First-principles data

KSe<sub>4</sub>S<sub>5</sub> (P-1) by r2SCAN+rVV10 → calculated density 2.95 g/cm3, atomisation energy per atom 2.90 eV atom⁻¹
Ta3W5Mo4 (C2/m) by DFT-r2SCAN → enthalpy of formation -0.12 eV atom⁻¹
CuBe2AlO4 (P-3m1) by DD-r2SCANH with spin-orbit coupling → DD-r2SCANH minimum direct gap minus fundamental gap 0.08 eV
zirconium silicon selenide (Pnma) by r2SCAN+rVV10 → shear modulus μ 80 GPa, Young's modulus 194 GPa
Ca3TeSeS(10-10) slab (P63mc) by r2SCAN+rVV10 → surface energy γ 0.73 J m⁻²
HgW2Se2S2 (P-3m1) by r2SCANh → magnetic moment per atom 0.00 μB/atom
TaTi<sub>7</sub>N<sub>8</sub> (Fm-3m) by DFT-r2SCAN → enthalpy of formation -1.85 eV atom⁻¹
Ga<sub>3</sub>InS<sub>5</sub> (R32) by r2SCAN+rVV10 → average volume per atom 23.2 Å3/atom
TcMo<sub>2</sub>TaSc<sub>17</sub>O<sub>36</sub> (P1) by DFT-r2SCAN → incompressibility 183 GPa
Ba<sub>4</sub>Sb<sub>2</sub>Te (1 1 1) (Pbam) by r2SCAN+rVV10 → surface energy γ 0.47 J m⁻²
NaLaO<sub>4</sub> (I4<sub>1</sub>/amd) by G0W0 from r2SCAN (with r2SCAN's spin-orbit coupling added) → calculated minimum direct band gap (G0W0+SOC) 6.01 eV, calculated minimum direct gap minus fundamental gap from G0W0 with spin-orbit coupling 0.02 eV
Ir<sub>2</sub>Mo (Pnma) by DFT-r2SCAN → magnetic moment per atom 0.00 μB/atom
Mo<sub>3</sub>CaLi<sub>4</sub>O<sub>12</sub> (P2/c) by DFT-r2SCAN → calculated bandgap 3.38 eV
Zn3Te2Se (Cc) by DFT-r2SCAN → ε<sub>∞</sub> (r2SCAN) 7.43
dicalcium ferrite (R-3m) by r2SCAN+U → average surface energy of the equilibrium crystal shape 0.72 J m⁻², fractional area of the dominant set of symmetry-equivalent faces on the Wulff polyhedron 70 %, flatness of the equilibrium crystal habit 1.27, particle elongation (Gibbs–Wulff construction) 1, Wulff crystal sphericity 0.84, ΔE<sub>f</sub> (5 nm particle) -2.292 eV atom⁻¹
Be<sub>8</sub>CuAg<sub>15</sub>Ge<sub>8</sub>O<sub>32</sub> (C2) by DFT-HSE06 → enthalpy of formation -1.37 eV atom⁻¹